First-principles data

IrCo2 [I4/mmm], on the lattice of Co2Cu by LDA → magnetic moment per atom 0.89 μ_B/atom
vanadium(III) oxybromide, two-dimensional crystal, +4% biaxial strain in its plane by r2SCAN → magnetic moment per atom 0.67 μ_B/atom
Ag2YTm [Fm-3m], +1.5% biaxial strain in the (111) plane by PBE → magnetic moment per atom 0.33 μ_B/atom
Co2WMoO8 [P2] by HSE03 → magnetic moment per atom 0.50 μ_B/atom
CuBr2, sheet by PBEsol (remark: doubtful) → magnetic moment per atom 0.00 μ_B/atom
FeMoB [Fmmm] by LDA → magnetic moment per atom 0.00 μ_B/atom
La2TiFeO6 [P4/mmm] by PW91 → magnetic moment per atom 0.33 μ_B/atom
FeBiSe3 [R3m] by RPBE → magnetic moment per atom 0.58 μ_B/atom